Computed values

formula	symmetry	case	functional	remark	result
the reaction Al(C2H5)3* → Al(C2H5)2* + C2H5* on Al/Ni-terminated NiAl(110) precovered with 2.1 CH2CHCH2 per nm²	-	0.94 nm² cell	r2SCAN+rVV10//rev-vdW-DF2	the same calculation in rev-vdW-DF2 missed its lab check on clean surfaces' barriers; only an estimate, as no saddle converged	reaction barrier measured from the adsorbed reactant 0.21 eV; transition-state energy relative to the gas-phase reactant -0.97 eV; E$_{TS}$(covered) − E$_{TS}$(clean), both relative to the gas phase 0.21 eV
gas-phase reaction ZrEt(OMe)3 → ZrH(OMe)3 + C2H4	-	-	r2SCAN-D4//PBE0-D3(BJ)	not checked against measurements	reaction enthalpy ΔH$_r$ at T = 298 K 124.8 kJ/mol
zinc-blende GaAs	#216	Zr on the Ga site (ZrGa), charge +1, no free-carrier scattering, 1e20 defects/cm³	r2SCAN + T-matrix and Boltzmann transport	this method missed its lab check on dopants that give free carriers; the defect's scattering is probably a little low	κ$_{lat}$(200 K) 33.0 W/(m K); κ$_{lat}$(400 K) 19.1 W/(m K); κ$_{lat}$(600 K) 13.4 W/(m K)
otherwise clean Si(001)-2×1 with an in-plane strain of +3.0%	-	reaction SiH2* → SiH* + H* (decomposition of an adsorbed fragment; the group's H moves to a surface Si atom that is two bonds from its site) bridging the two atoms of one dimer (Si and Si), 2.51 nm² cell	HSE06-D3(BJ)//r2SCAN+rVV10	r2SCAN+rVV10 missed its lab check on barriers; a bare dimer is flat rather than buckled in some state; on this stretched face a flat dimer may be lower; the path was followed in a higher electronic state	activation energy E$_a$ 1.25 eV; energy barrier of the reverse step 1.10 eV
lone tantalum atom on a free-standing one-layer 1T-PtSe$_2$ membrane with one missing Se atom in the top face	-	at its deepest site	r2SCAN+rVV10	a lower state that displaces an atom of the sheet isn't counted; a site away from the opening is lower	vertical displacement from the sheet midplane, upward positive 0.03 Å; electrons lost by Ta according to Bader charge analysis 1.86 e; local magnetic moment on the Ta atom from Hirshfeld partitioning 0.09 μ_B; total magnetisation 1 μ_B; shortest Ta-Pt distance 2.42 Å; shortest Ta-Se distance 2.56 Å
amorphous mixed oxide of indium, gallium and zinc in the atomic proportions 2:1:1	-	O atom (bonded to 2 In and 2 Zn; 3.73 Å from the defect) at an O vacancy (charge 0; the missing O was bonded to 3 In and 1 Zn; nearest metals In at 1.8 Å, In at 2.0 Å, Zn at 2.1 Å, In at 2.6 Å and Ga at 3.3 Å)	DFT-r2SCAN	such values missed their lab check; a learned potential made the glass	¹⁷O C_Q -1.62 MHz; quadrupolar asymmetry 0.51
single Ta adatom at a type-A step edge (square microfacet) of Ru(0001)	-	-	r2SCAN+rVV10	this method missed its lab check on metal adatoms; the slab's magnetism may be an artefact	adatom adsorption energy at the lower step edge, referenced to the isolated atom (negative if bound) -9.069 eV
amorphous TiO$_2$ film surface with an areal OH density of 4.1/nm²	-	inhibitor layer of trimethoxy(propyl)silane (bound by Si(nPr)(OMe)3 + H* → SiC5H13O2* + CH4O), 1.46 nm² cell	HSE06-D3(BJ)//r2SCAN+rVV10	r2SCAN+rVV10 missed its lab check on layers' densities and losses; one patch of a glass that a learned potential made; sensitive to the site	saturation density of molecules, until sites are exhausted or further molecules bind over 0.8 eV more weakly than the first 2.0 molecules per nm²
SiC	F-43m	Si vacancy at the Si core of the Lomer edge dislocation, Burgers vector 1/2⟨110⟩, line along ⟨110⟩, glide plane (001), core structure: 5/7 ring, one defect per 12.3 Å of line	dielectric-dependent r2SCAN hybrid on r2SCAN geometries	the same calculation in r2SCAN missed its lab check in Si; the crystal between the cell's cores is strongly sheared; a neighbour fills the vacancy at the core or in the bulk	binding energy to the dislocation (positive = attractive) for a mid-gap Fermi level, charge state +1 at the core and +2 in the bulk 3.22 eV
Si substituting for Sc at the Σ3 (112)[1-10] symmetric tilt grain boundary in L1_2 Al$_3$Sc	-	substituting on the most open Sc site, one solute atom per 1.64 nm²	DFT-r2SCAN	not checked against measurements	segregation energy relative to a substitutional site in bulk Al$_3$Sc (negative = favorable segregation) -2.17 eV
bare Mo(110)	-	reaction MoO2(acac)2 → C10H13MoO6* + H* (by C-H scission; MoO2(acac)2 = bis(acetylacetonato)dioxomolybdenum) at a full inhibitor layer of aniline (bound by aniline → C6H6N* + ½ H2; 2.6 per nm²), less one molecule per cell,, 1.54 nm² cell	r2SCAN+rVV10	not checked against measurements	transition-state level, with the zero of energy at the separated reactants -4.42 eV; reaction barrier from the adsorbed state 1.02 eV; shift of the transition-state energy by the inhibitor, inhibited less uninhibited surface, each at its best site 2.11 eV; E(adsorbed products) − E(separated reactants) -5.39 eV
the gas-phase dissociative ionization e⁻ + Ni(MeCp)(allyl) → Ni(MeCp) + allyl⁺ + 2 e⁻	-	-	ωB97M-V//ωB97X-D3(BJ)	not checked against measurements	thermodynamic threshold energy at 0 K 10.92 eV
aqueous-phase Si–N bond cleavage by H2O in the silicon nitride model cluster Si(NHSiH$_3$)$_2$F-NHSiH$_3$	-	3 further explicit waters, in pure water, associative path	r2SCAN-D4/SMD//B3LYP-D4	this method missed its lab check; ωB97M-V's Si-N barriers are far below those from measured etch rates	largest free energy barrier at 25 °C measured from the reactants or any preceding minimum 51.4 kJ/mol; log10 of the pseudo-first-order Eyring rate constant per bond in s⁻¹ at 25 °C in pure water 3.8
one N atom replacing one O atom in amorphous In-Ga-Zn oxide (In:Ga:Zn atomic ratio 1:1:2)	-	-	HSE06 (relaxed in HSE06)	a learned potential made the glass; not checked against measurements, and a related check on crystals missed	standard deviation over sites of the effective correlation energy U 0.44 eV
adsorbate-free In$_2$O$_3$(111) (bixbyite)	-	reaction In(hfac)2* + Hhfac(g) → In(hfac)3* + H* (on O) at a top In atom (originally bonded to 5 O), 1.78 nm² cell	ωB97M-V//r2SCAN+rVV10	not checked against measurements; a state may be metastable; crowded by its periodic images	reaction energy ΔE for taking up the ligand -1.44 eV
gaseous APTES	-	name: (3-aminopropyl)triethoxysilane	binary-encounter-Bethe (BEB) theory on Hartree-Fock orbitals with an ωB97M-V threshold	not checked against measurements	total electron ionization cross section at 10 eV 0.164 Å²; total electron ionization cross section at 12 eV 0.513 Å²; total electron ionization cross section at 15 eV 2.57 Å²; total electron ionization cross section at 20 eV 8.96 Å²; total electron ionization cross section at 30 eV 19.7 Å²; total electron ionization cross section at 50 eV 29.4 Å²